Calculated properties

Calculations on Si6GeC5 (space group C2, #5) with PET-OMat-S (machine-learned potential) yield a ΔE_mix vs. Imm2 SiGe and Imm2 SiC of 60.46 meV per atom.